- α-Al2O3 (0001) (hydroxylated, bridging OH: 15.3 nm⁻²), C atom (in CH3Ga; bonded to 3 H and Ga) of the adsorbed product of the step O-H* + O-GaMe2* → (O)2GaMe* + CH4 (earlier: GaMe3 binds at O-H and loses Me as CH4), coverage = 0.73/nm2: HSE06 ΔSCF on r2SCAN+rVV10 geometries (remark: its lab check passed, but had no case like this; the product may have lower forms) C 1s core ionization energy (relative to the vacuum level of the surface with no adsorbate, calibrated using one experimental peak) 288.51 eV
- hydroxylated monoclinic HfO2(-111), with 2.3 terminal OH, 2.3 bridging OH and 2.3 H2O per nm², C atom (in C5H5Mg; bonded to H, 2 C and Mg; one of 5 alike) of the adsorbed product of the step O-H* + MgCp2 → O-Mg(C5H5)* + CpH, coverage 0.76 per nm²: PBEsol ΔSCF on r2SCAN+rVV10 geometries (remark: its lab check passed, but had no case like this; the product may have lower forms) C 1s core ionization energy (relative to the vacuum level of the surface with no adsorbate, calibrated using one experimental peak) 288.93 eV
- (101)-oriented α-cristobalite SiO2 with a single-silanol surface concentration of 4.9 × 10¹⁴ cm⁻², C atom (in C3H7O2V; bonded to 3 H and C; one of 2 alike) of the adsorbed product of the step O-VO(OiPr)2* + H → O-VO(OiPr)* + iPrOH (earlier: VO(OiPr)3 binds at O-H and loses OiPr as iPrOH), coverage = 0.61/nm2: PBEsol ΔSCF on r2SCAN+rVV10 geometries (remark: its lab check passed, but had no case like this; the product may have lower forms) C 1s core ionization energy (relative to the vacuum level of the surface with no adsorbate, calibrated using one experimental peak) 289.95 eV
- (0001) surface of β-Si3N4 with OH and NH coverages of 6.0 and 6.0 nm⁻², C atom (in C2H5Zn; bonded to 3 H and C) of the adsorbed product of the step O-H* + ZnEt2 → O-ZnEt* + C2H6, coverage = 0.67/nm2: HSE06 ΔSCF on r2SCAN+rVV10 geometries (remark: its lab check passed, but had no case like this; the surface is metastable, as it has a lower form; the product may have lower forms) C 1s core ionization energy (relative to the vacuum level of the surface with no adsorbate, calibrated using one experimental peak) 290.03 eV